Computed values

Q: What does rev-vdW-DF2//r2SCAN+rVV10 give for the reaction Mn* + 2 Cl* + 2 PEt3(g) → Mn vacancy + MnCl2(PEt3)2(g) at a top Mn atom (originally bonded to 5 Cl) on MnCl2(10-14) (1.58 nm² cell) (remark: not checked against measurements)?
A: The overall reaction energy, normalised to the number of atoms removed is 0.03 eV.